| Crystal | Space group | Case | Functional | Result |
|---|---|---|---|---|
| tetragonal MgAu<sub>3</sub> | I4/mmm | (114) face | r2SCAN | chlorine adsorption energy calculated with the r²SCAN functional -1.05 eV |
| CuBe2 | Fd-3m | (110) surface, slab: large | r2SCAN | chlorine adsorption energy calculated with the r²SCAN functional -1.86 eV; OH adsorption energy using the regularized-restored SCAN (r²SCAN) functional -1.72 eV; difference in adsorption energy (Cl minus OH) at the r2SCAN level -0.14 eV |
| tetragonal VCr<sub>2</sub> | I4/mmm | (110) face, slab: large | r2SCAN | chlorine adsorption energy calculated with the r²SCAN functional -2.55 eV; OH adsorption energy using the regularized-restored SCAN (r²SCAN) functional -2.03 eV; difference in adsorption energy (Cl minus OH) at the r2SCAN level -0.52 eV |
| Hf2AgTe | P4/nmm | (001) surface, slab: large | r2SCAN | chlorine adsorption energy calculated with the r²SCAN functional -0.18 eV |